DFT-r2SCAN predicts that CeAgSi2(001) surface (Cmcm, #63) (4.1 Å film) (remark: doubtful) has a work function of 3.98 eV. DFT-r2SCAN gives a (010) film of TiNb3Ga2 (about 13 Å thick (on the ordered crystal's own axes), with Zn for the outermost Ga) a work function of 3.89 eV. r2SCAN+rVV10 gives Fe4Pt3Pd2(001) surface (C2/m, #12) (7.7 Å film) a work function of 4.85 eV. DFT-PBEsol predicts that ScNiAl4(110) surface (P21/m, #11) (7.6 Å film) has a work function of 4.09 eV.